Computed values

Task: estimate the rev-vdW-DF2//r2SCAN+rVV10 result for the reaction O-AlMeCl* + OH → O-AlCl(OH)* + Me (ligand's substitution by a radical; following O-H* + AlMe2Cl → O-AlMeCl* + CH4; the grafted Al is bonded to one O and one OH of the surface) on low-cristobalite SiO2(101) with 4.9 single silanol groups per square nanometre (periodic surface cell, 1.63 nm²) (remark: not checked against measurements; the surface has already gained unpaired spins).
Answer: reactant adsorption energy (negative if bound) -1.66 eV